First-principles data

Calculations on SiN (Cmc21) with GGA-PBE yield a magnetic moment per atom of 0.00 μ_B/atom.
Calculations on PbHfO4 (P21212) with r2SCAN meta-GGA yield a magnetic moment per atom of 0.00 μ_B/atom.
Calculations on monoclinic YSb3F12 (Cm) with r²SCAN+D3 yield a magnetic moment per atom of 0.00 μ_B/atom.
With r²SCAN+U, we obtain for NiFeOF3 (P-421m) a magnetic moment per atom of 0.00 μ_B/atom.
With r2SCAN meta-GGA, we obtain for orthorhombic Li4CrN3 (Ibca) a magnetic moment per atom of 0.12 μ_B/atom.
Calculations on tetragonal LaMnNiP2 (P4/nmm) with r²SCAN+rVV10 yield a magnetic moment per atom of 0.00 μ_B/atom.
With r²SCAN+U+rVV10, we obtain for triclinic Fe3(HPO4)2(OH)5·2H2O (P1) a magnetic moment per atom of 0.00 μ_B/atom.
Calculations on tetragonal Mg2Ni5CuB (I4mm) with r2SCAN meta-GGA yield a magnetic moment per atom of 0.00 μ_B/atom.
With r²SCAN+rVV10, we obtain for Cs2Co3S4 (Ibam) a magnetic moment per atom of 0.00 μ_B/atom.
Calculations on tetragonal Ba2Mg2Bi2O (I4/mmm) with r²SCAN+rVV10 yield a magnetic moment per atom of 0.00 μ_B/atom.
Calculations on trigonal Cs2MoO4 (P-3m1) with GGA-PBE yield a magnetic moment per atom of 0.00 μ_B/atom.
Calculations on brucite-type Cd(OH)2 with r²SCAN+D3 yield a magnetic moment per atom of 0.00 μ_B/atom.